First-principles data

Within LAK on r²SCAN geometries, an O atom (bonded to 1 In and 2 Ga; 2.90 Å from the defect) at an O vacancy holding two H (charge +2; as one H on metal and a hydroxyl; the missing O was bonded to 2 In and 1 Ga; nearest metals Ga at 1.8 Å, In at 2.1 Å, In at 3.0 Å, Ga at 3.7 Å and Ga at 3.7 Å) in amorphous InGaZnO4 (remark: such values missed their lab check; a learned potential made the glass) is found to have a ¹⁷O quadrupolar coupling constant C_Q of 4.18 MHz.